hexagonal intermetallic NiPtZn3Sn2 (P6_3/mmc, hexagonal), dilute Bi dopant by DFT (r2SCAN) (remark: it replaces Sn; with a chemical potential of -0.09 eV for the replaced atom) → enthalpy of dissolution of the solute from its elemental form 0.60 eV
monoclinic intermetallic Co2Pt (001) (C2/m, monoclinic), terminated by Co over Pt by DFT (r2SCAN) → workfunction 4.58 eV
D019 Fe3Ge (0001) (P6_3/mmc, hexagonal), terminated by Fe3Ge over Fe3Ge by DFT (r2SCAN) → surface energy per unit area 1.64 J m⁻²
olivine-type GaYCaO4 (100), terminated by O over 2 Ca and, on the other side, terminated by GaO over 2 O by DFT (r2SCAN) → averaged surface energy E_surf 1.47 J m⁻², offset of occupied surface levels above the VB edge 0.56 eV, empty surface state depth below E_C 0.34 eV, mean direction-averaged surface stress (tensile positive) -0.1 N/m
tetragonal intermetallic ScAu4 (121) (I4/m, tetragonal), terminated by ScAu4 over ScAu4 by DFT (r2SCAN) → Δz of surface Au (positive away from the slab center) 0.07 angstrom, Δz of surface Sc (positive away from the slab center) -0.07 angstrom
orthorhombic calcium gallium selenide CaGa2Se4 (Fddd, orthorhombic), missing Ca atom (V_Ca), 8b site (0.12, 0.12, 0.62) by r²SCAN with HSE06 band edges → ZPL energy for electron capture by the -1 charge state 2.25 eV, lattice reorganization energy λ (e⁻ capture, initial q = -1) 0.38 eV, avg. phonon energy (e⁻ capture at q = -1) 21 meV, Huang–Rhys factor S (lower bound, electron capture, q = -1) 18.4, classical electron capture barrier ΔE_b (initial charge -1) 2.29 eV, PL peak position for radiative electron capture by the -1 charge state 1.87 eV
AgSbAsO6 (C2/c), (11-3) surface, ending in O over half a plane of Ag, AsO2 and O by DFT (r2SCAN) → calculated electronic band gap of the surface 0.27 eV
chalcopyrite-type CuPN2, missing N atom (V_N) by hybrid DFT (HSE06) → (0/−) CTL above the VBM 1.55 eV, (0/−) CTL below the CBM 1.74 eV
monoclinic BiSb3Se6 (P2_1/m, monoclinic), substitutional F on the Se site (F_Se), 2e (0.76, 0.25, 0.24) by r²SCAN+rVV10 with HSE06 band edges → (+/−) CTL above the VBM 0.71 eV, (+/−) CTL below the CBM 0.12 eV
M-type TaTbO4, Tb on the Ta site (Tb_Ta), in the growth environment that most promotes this defect by r²SCAN with HSE06 band edges (remark: further charges may be stable) → ΔE_f(q = 0) with the Fermi energy at the VBM 4.13 eV, ΔE_f(q = -1) with the Fermi energy at the VBM 4.34 eV, ΔE_f(q = -2) with the Fermi energy at the VBM 5.92 eV
tetragonal Zn2SeS (P-4m2, tetragonal), S on the Se site (S_Se), in the growth environment that most promotes this defect by r²SCAN with HSE06 band edges → ΔE_f(q = 0) with the Fermi energy at the VBM -0.05 eV
rhombohedral K3CO3F (0001) (R-3c, rhombohedral), terminated by a half-occupied layer of F over K3CO3, from the bulk band edges by DFT (r2SCAN) → electron affinity χ 0.04 eV